Calculated properties

Crystal	Case	Theory	Remark	Work function [eV]
ReMo₂S₅Se	two-dimensional structure, -2% uniaxial strain along the shortest lattice vector	PBE	doubtful	4.5
WVSe₄	two-dimensional structure	PBEsol	-	5.4
SnSeTe	two-dimensional structure	HSEsol	doubtful: this k-mesh is coarse for a metal	5.4
ReMo₂WS₈	two-dimensional structure	PBE	-	4.3
ReSTe	sheet, on the lattice of NbSTe	PBE	doubtful	3.5
SnMo₃Se₈	two-dimensional structure	PBE+D3(BJ)	doubtful	5.2
HfTaS2Te2	sheet	PBEsol	-	4.7
SnNb₃Se₂S₆	two-dimensional structure, in-plane εxx = εyy = +3%	PBE	-	5.5
VS₂	two-dimensional structure	r²SCAN	-	5.5
ZrTe₂	two-dimensional structure	PBE	-	4.9
HfSnS2Se2	sheet	PBE	-	5.9
MoSe2	sheet	r²SCAN	-	5.4
NbWTe₄	two-dimensional structure, in-plane εxx = εyy = +2%	PBEsol	-	5.0
Ta2NiS5	sheet	PBEsol	-	5.5
HfSnSe2Te2	sheet, +1.2% biaxial strain in its plane	PBE	-	5.6
VBr₃	two-dimensional structure, in-plane εxx = εyy = +1.5%	PBEsol	-	5.5
ordered Hf₀.₅Zr₀.₅SnSe₄	two-dimensional structure, ε = +2.4% along the shortest lattice translation, zero transverse strain	optB88-vdW	-	6.2
TiSe₂	two-dimensional structure	SCAN	-	5.4
Ga₂SeTe₂	two-dimensional structure, lattice fixed to that of Sc₂SeTe₂	HSE06	doubtful: this k-mesh is coarse for a metal	5.4
NbS2	sheet	PBEsol	-	6.1
ReMoS₄	two-dimensional structure	LDA	-	4.7
CeTe₃	two-dimensional structure, in-plane εxx = εyy = -2%	r2SCAN+rVV10	-	4.7
WTe₂	two-dimensional structure	PBEsol	-	4.4
TiTe₂	two-dimensional structure	WC	-	4.9